| formula | system | method | remark | QCC C_Q for In-115 [MHz] | ηQ |
|---|---|---|---|---|---|
| amorphous InGaZnO4 of low density (5.53 g/cm³) | In atom (bonded to 6 O; 3.18 Å from the defect) at an O vacancy holding two H (charge 0; as two H on metals; the missing O was bonded to 2 In and 1 Zn; nearest metals In at 2.0 Å, Zn at 2.1 Å, In at 2.1 Å, Zn at 3.6 Å and Zn at 3.6 Å) | r²SCAN | such values missed their lab check, which had only other elements; a learned potential made the glass | -161 | 0.60 |